First-principles data

solid Sr(C11H14F6NO3)2 (C11H14F6NO3 has SMILES CCOCCOCCN=C(C=C([O-])C(F)(F)F)C(F)(F)F) (molecular crystal, space group P21, 4 formula units per primitive cell, hypothetical packing copied from the Ba analogue) was studied in rev-vdW-DF2 (remark: this method missed its lab check on differences between like compounds; this functional's sublimation energies depend on the pseudopotentials), where its static energy of sublimation ΔE_sub, phonons and molecular vibrations excluded equals 166.1 kJ/mol, its latent heat of sublimation at 298 K, estimated by subtracting 2RT from the static energy equals 161.1 kJ/mol, its crystal dissociation energy into unrelaxed monomers equals 198.1 kJ/mol and its energy of the gas-phase optimised molecule relative to the isolated molecule in its crystal conformation equals -32.0 kJ/mol.
Within PBE0-D4//rev-vdW-DF2, the sublimation Al2(C6H14NO)2(Me)4(s) → Al2(C6H14NO)2(Me)4(g) (C6H14NO has SMILES CC(C)N([O-])C(C)C) (molecular crystal, space group P-1, 1 formula unit per primitive cell) (remark: the same calculation in rev-vdW-DF2 missed its lab check on differences between like compounds) is found to have a static energy of sublimation ΔE_sub, phonons and molecular vibrations excluded of 104.9 kJ/mol, a molar enthalpy of sublimation at T = 298 K of 102.3 kJ/mol and a D4 dispersion correction to the static sublimation energy of 122.4 kJ/mol.
solid Fe(tBu-dad)2 (molecular crystal, orthorhombic, sp. gr. Pnma, 4 f.u. per unit cell) was studied in PBE0-D4//rev-vdW-DF2 (remark: the same calculation in rev-vdW-DF2 missed its lab check on differences between like compounds), where its static energy of sublimation ΔE_sub, phonons and molecular vibrations excluded equals 102.3 kJ/mol, its latent heat of sublimation at 298 K, estimated by subtracting 2RT from the static energy equals 97.3 kJ/mol and its D4 dispersion correction to the static sublimation energy equals 125.6 kJ/mol.
Within r²SCAN+rVV10//rev-vdW-DF2, the sublimation 1/2 Ir2(cod)2Cl2(s) → IrC8ClH12(g) (molecular crystal, space group Pbca, 8 formula units per primitive cell) (remark: the same calculation in rev-vdW-DF2 missed its lab check on differences between like compounds) is found to have a static energy of sublimation ΔE_sub, phonons and molecular vibrations excluded of 203.3 kJ/mol and a latent heat of sublimation at 298 K, estimated by subtracting 2RT from the static energy of 198.4 kJ/mol.
the sublimation 1/2 Fe2(StBu)2(NO)4(s) → FeC4H9N2O2S(g) (molecular solid, C2/m, 1 f.u. per primitive cell) was studied in rev-vdW-DF2 (remark: this method missed its lab check on differences between like compounds; this functional's sublimation energies depend on the pseudopotentials), where its static energy of sublimation ΔE_sub, phonons and molecular vibrations excluded equals 224.1 kJ/mol and its molar enthalpy of sublimation at T = 298 K equals 217.7 kJ/mol.
solid C3H6NSb (SMILES [CH3][Sb]([CH3])[C]#N) (molecular crystal, space group C2/c, Z = 4 in the primitive cell) was studied in r²SCAN+rVV10//rev-vdW-DF2 (remark: the same calculation in rev-vdW-DF2 missed its lab check on differences between like compounds), where its static energy of sublimation ΔE_sub, phonons and molecular vibrations excluded equals 89.8 kJ/mol and its molar enthalpy of sublimation at T = 298 K equals 85.3 kJ/mol.
solid Sm(hfac)3(C3H4N2)2 (C3H4N2 has SMILES c1cn[nH]c1) (molecular crystal, space group P21/c, 4 formula units per primitive cell) was studied in PBE0-D4//rev-vdW-DF2 (remark: the same calculation in rev-vdW-DF2 missed its lab check on differences between like compounds), where its static energy of sublimation ΔE_sub, phonons and molecular vibrations excluded equals 126.9 kJ/mol, its latent heat of sublimation at 298 K, estimated by subtracting 2RT from the static energy equals 122.0 kJ/mol and its D4 dispersion correction to the static sublimation energy equals 152.4 kJ/mol.
Within r²SCAN-D4//rev-vdW-DF2, solid Mn2(C8H6)(CO)6 (C8H6 has SMILES C1=CC2=CC=CC2=C1) (molecular solid, P-1, 1 f.u. per primitive cell) (remark: the same calculation in rev-vdW-DF2 missed its lab check on differences between like compounds) is found to have a static energy of sublimation ΔE_sub, phonons and molecular vibrations excluded of 118.3 kJ/mol, a molar enthalpy of sublimation at T = 298 K of 112.4 kJ/mol and a D4 dispersion correction to the static sublimation energy of 67.2 kJ/mol.
Within r²SCAN+rVV10//rev-vdW-DF2, solid Ir(C9H15O2)3 (C9H15O2 has SMILES CCCCC(C(C)=O)=C(C)[O-]) (molecular crystal, space group P-1, 2 formula units per primitive cell, hypothetical packing copied from the Co analogue) (remark: the same calculation in rev-vdW-DF2 missed its lab check on differences between like compounds) is found to have a static energy of sublimation ΔE_sub, phonons and molecular vibrations excluded of 208.8 kJ/mol and a latent heat of sublimation at 298 K, estimated by subtracting 2RT from the static energy of 203.9 kJ/mol.
solid Ta(hmds)(CH2tBu)2(C3H9NSi) (CH2tBu has SMILES CC(C)(C)[CH2-], C3H9NSi has SMILES C[Si](C)(C)[N-2]) (molecular crystal, space group P-1, Z = 4 in the primitive cell) was studied in r²SCAN+rVV10//rev-vdW-DF2 (remark: the same calculation in rev-vdW-DF2 missed its lab check on differences between like compounds), where its static energy of sublimation ΔE_sub, phonons and molecular vibrations excluded equals 132.3 kJ/mol and its latent heat of sublimation at 298 K, estimated by subtracting 2RT from the static energy equals 127.3 kJ/mol.
solid Cr(tBu-amd)2(C4H6N3) (C4H6N3 has SMILES Cc1n[n-]c(C)n1) (molecular crystal, space group C2/c, 2 formula units per primitive cell) was studied in PBE0-D4//rev-vdW-DF2 (remark: the same calculation in rev-vdW-DF2 missed its lab check on differences between like compounds), where its static energy of sublimation ΔE_sub, phonons and molecular vibrations excluded equals 124.1 kJ/mol, its molar enthalpy of sublimation at T = 298 K equals 119.3 kJ/mol and its D4 dispersion correction to the static sublimation energy equals 142.1 kJ/mol.
Within PBE0-D4//rev-vdW-DF2, solid Cr(C10H15N)(CO)3 (C10H15N has SMILES CC(c1ccccc1)N(C)C) (crystalline molecular solid of P212121 symmetry, 4 formula units per primitive unit cell) (remark: the same calculation in rev-vdW-DF2 missed its lab check on differences between like compounds) is found to have a static energy of sublimation ΔE_sub, phonons and molecular vibrations excluded of 105.7 kJ/mol, a molar enthalpy of sublimation at T = 298 K of 100.0 kJ/mol and a D4 dispersion correction to the static sublimation energy of 99.7 kJ/mol.
Within r²SCAN-D4//rev-vdW-DF2, the sublimation reaction 2 ZnBr2(s) → Zn2Br4(g) (framework lattice, s.g. I41/acd, Z = 16 (primitive cell)) (remark: the same calculation in rev-vdW-DF2 missed its lab check on differences between like compounds) is found to have a static energy of sublimation ΔE_sub, phonons and molecular vibrations excluded of 191.1 kJ/mol and a molar enthalpy of sublimation at T = 298 K of 186.1 kJ/mol.
solid Cr(C6H5Cl)(CO)3 (C6H5Cl has SMILES Clc1ccccc1) (molecular crystal, space group P212121, 4 formula units per primitive cell) was studied in r²SCAN-D4//rev-vdW-DF2 (remark: the same calculation in rev-vdW-DF2 missed its lab check on differences between like compounds), where its static energy of sublimation ΔE_sub, phonons and molecular vibrations excluded equals 104.7 kJ/mol, its molar enthalpy of sublimation at T = 298 K equals 98.7 kJ/mol and its D4 dispersion correction to the static sublimation energy equals 52.2 kJ/mol.
Within rev-vdW-DF2, solid Rh(C12H15Si)(cod) (C12H15Si has SMILES C[Si](C)(C)[c-]1ccc2ccccc21) (molecular crystal, space group Pbca, 8 formula units per primitive cell, hypothetical packing copied from the Co analogue) (remark: this method missed its lab check on differences between like compounds; this functional's sublimation energies depend on the pseudopotentials) is found to have a static energy of sublimation ΔE_sub, phonons and molecular vibrations excluded of 127.0 kJ/mol, a latent heat of sublimation at 298 K, estimated by subtracting 2RT from the static energy of 122.1 kJ/mol, a crystal dissociation energy into unrelaxed monomers of 128.3 kJ/mol and an energy of the gas-phase optimised molecule relative to the isolated molecule in its crystal conformation of -1.3 kJ/mol.
Within r²SCAN+rVV10//rev-vdW-DF2, solid Mn(hfac)2(H2O)2 (molecular crystal, C2/c, Z = 2 (primitive cell), ordered model of the disordered structure) (remark: the same calculation in rev-vdW-DF2 missed its lab check on differences between like compounds) is found to have a static energy of sublimation ΔE_sub, phonons and molecular vibrations excluded of 207.4 kJ/mol and a latent heat of sublimation at 298 K, estimated by subtracting 2RT from the static energy of 202.5 kJ/mol.
Within PBE0-D4//rev-vdW-DF2, solid Ca(C11H14F6NO3)2 (C11H14F6NO3 has SMILES CCOCCOCCN=C(C=C([O-])C(F)(F)F)C(F)(F)F) (molecular crystal, sp. gr. P21, primitive cell with 4 formula units, hypothetical packing borrowed from the Ba analogue) (remark: the same calculation in rev-vdW-DF2 missed its lab check on differences between like compounds) is found to have a static energy of sublimation ΔE_sub, phonons and molecular vibrations excluded of 109.2 kJ/mol, a latent heat of sublimation at 298 K, estimated by subtracting 2RT from the static energy of 104.3 kJ/mol and a D4 dispersion correction to the static sublimation energy of 148.8 kJ/mol.
Within PBE0-D4//rev-vdW-DF2, solid Mn(C2H12B2N)2 (C2H12B2N has SMILES [BH3-][N+]([BH3-])(C)C) (molecular crystal, space group I-42d, Z = 4 in the primitive cell) (remark: the same calculation in rev-vdW-DF2 missed its lab check on differences between like compounds) is found to have a static energy of sublimation ΔE_sub, phonons and molecular vibrations excluded of 87.4 kJ/mol, a molar enthalpy of sublimation at T = 298 K of 83.3 kJ/mol and a D4 dispersion correction to the static sublimation energy of 88.1 kJ/mol.
the sublimation 1/3 Ag3(C8H10F3N2)3(s) → AgC8F3H10N2(g) (C8H10F3N2 has SMILES CC(C)(C)c1cc(C(F)(F)F)[n-]n1) (molecular crystal, space group P21/c, 4 formula units per primitive cell, an ordered model of a disordered crystal) was studied in PBE0-D4//rev-vdW-DF2 (remark: the same calculation in rev-vdW-DF2 missed its lab check on differences between like compounds), where its static energy of sublimation ΔE_sub, phonons and molecular vibrations excluded equals 265.4 kJ/mol and its latent heat of sublimation at 298 K, estimated by subtracting 2RT from the static energy equals 260.5 kJ/mol.
solid Zr(C11H20N3)(iPr-guan)(NMe2)2 (C11H20N3 has SMILES CC(C)(C)n1ccn(C(C)(C)C)c1=[N-]) (molecular crystal, sp. gr. P212121, primitive cell with 4 formula units, hypothetical packing borrowed from the Ti analogue) was studied in PBE0-D4//rev-vdW-DF2 (remark: the same calculation in rev-vdW-DF2 missed its lab check on differences between like compounds), where its static energy of sublimation ΔE_sub, phonons and molecular vibrations excluded equals 119.3 kJ/mol, its latent heat of sublimation at 298 K, estimated by subtracting 2RT from the static energy equals 114.4 kJ/mol and its D4 dispersion correction to the static sublimation energy equals 142.6 kJ/mol.
Within r²SCAN-D4//rev-vdW-DF2, solid Al(hmds)2(C7H13N)H (C7H13N has SMILES C1CN2CCC1CC2) (P-1 molecular solid, 2 f.u. in each primitive cell, hypothetical packing borrowed from the analogous gallium compound) (remark: the same calculation in rev-vdW-DF2 missed its lab check on differences between like compounds) is found to have a static energy of sublimation ΔE_sub, phonons and molecular vibrations excluded of 129.5 kJ/mol, a molar enthalpy of sublimation at T = 298 K of 127.0 kJ/mol and a D4 dispersion correction to the static sublimation energy of 91.2 kJ/mol.
Within r²SCAN+rVV10//rev-vdW-DF2, solid Al(C5H15N2Si)3 (C5H15N2Si has SMILES CN(C)[N-][Si](C)(C)C) (molecular crystal, space group P-1, 4 formula units per primitive cell, hypothetical packing copied from the In analogue) (remark: the same calculation in rev-vdW-DF2 missed its lab check on differences between like compounds) is found to have a static energy of sublimation ΔE_sub, phonons and molecular vibrations excluded of 132.8 kJ/mol and a latent heat of sublimation at 298 K, estimated by subtracting 2RT from the static energy of 127.8 kJ/mol.
Within r²SCAN+rVV10//rev-vdW-DF2, solid Fe(C9H10BN6)2 (C9H10BN6 has SMILES c1cnn([BH-](n2cccn2)n2cccn2)c1) (molecular crystal, space group P21/c, Z = 4 in the primitive cell) (remark: the same calculation in rev-vdW-DF2 missed its lab check on differences between like compounds) is found to have a static energy of sublimation ΔE_sub, phonons and molecular vibrations excluded of 149.4 kJ/mol and a latent heat of sublimation at 298 K, estimated by subtracting 2RT from the static energy of 144.4 kJ/mol.
solid Zr(iPr-amd)2Cl2 (molecular crystal, space group P21/c, Z = 8 in the primitive cell) was studied in r²SCAN-D4//rev-vdW-DF2 (remark: the same calculation in rev-vdW-DF2 missed its lab check on differences between like compounds), where its static energy of sublimation ΔE_sub, phonons and molecular vibrations excluded equals 120.3 kJ/mol, its latent heat of sublimation at 298 K, estimated by subtracting 2RT from the static energy equals 115.3 kJ/mol and its D4 dispersion correction to the static sublimation energy equals 78.0 kJ/mol.